Calculated properties

CsSbSTe (R3m); PBEsol0+SOC (remark: without LO-TO splitting); highest-frequency Γ mode without LO–TO splitting: 220 1/cm